Calculated properties

At the DD-PBE0 on HSE06 geometries level, the V_N-Sc_Al associate in aluminum nitride (AlN) (charge -1, spin 1, about Cs symmetry, nucleus: Al with 4 N at 1.86 to 1.90 Å, 5.3 Å from the atom with the most spin, mean of 2 alike) (remark: the isotropic part lacks core polarization) shows a ²⁷Al isotropic hyperfine coupling constant of 13.1 MHz and a ²⁷Al anisotropic hyperfine constant b (A∥ = a + 2b) of 0.90 MHz. According to HSE06 hybrid DFT, the La_Al-Ga_Al associate in alpha-aluminum oxide (charge +1, spin 1/2, about C1 symmetry, nucleus: Al with 6 O at 1.83 to 1.95 Å, 1.92 Å from the atom with the most spin) (remark: the isotropic part lacks core polarization) has a ²⁷Al isotropic hyperfine coupling constant of -13.0 MHz and a ²⁷Al anisotropic hyperfine constant b (A∥ = a + 2b) of 2.08 MHz. At the PBEsol on HSE06 geometries level, the Si_Ge-Al_Ge associate in argutite (germania) (charge 0, spin 1/2, about Cs symmetry, nucleus: Al with 6 O at 1.84 to 2.01 Å, part of the defect, 2.01 Å from the atom with the most spin) (remark: the isotropic part lacks core polarization) shows a ²⁷Al isotropic hyperfine coupling constant of -9.55 MHz and a ²⁷Al anisotropic hyperfine constant b (A∥ = a + 2b) of 0.35 MHz.